Calculated properties

A nearest-neighbor S_O–W_Hf pair in baddeleyite-type HfO₂ (most stable geometry for each charge state) was studied in DD-r²SCAN (remark: its two charges lie on unlike sites or axes; not checked against measurements), where its (+1/0) donor level above the valence band equals 3.48 eV, its pressure derivative of the (+1/0) level position above the valence-band maximum equals -57 meV/GPa and its rate of change with pressure of EC − ET for the (+1/0) level equals 65 meV/GPa.